With r²SCAN, we obtain for interstitial C at the asymmetric 52.2° grain boundary (3 -4 0)/(2 -11 10) (Σ75) in CsCl-type RuAl (site ranked 40 of 125 from the most stable by a learned potential, 0.75 solute atoms per nm²) (remark: the solute changed the boundary's structure) a shortest C-Ru distance of 1.92 Å, a Bader charge of the C solute of -0.95 e and a Voronoi volume of the C solute of 9.8 Å³. With r²SCAN, we obtain for an interstitial C atom at the asymmetric 53° (12 -10 -2 3)/(-4 -6 10 13) GB in hcp Ru (site ranked 64 of 123 by stability with a machine-learned interatomic potential (1 = most stable), 0.77 solute atoms/nm²) a shortest C-Ru distance of 1.97 Å, a Bader charge of the C solute of -0.87 e and a Voronoi volume of the C solute of 8.5 Å³.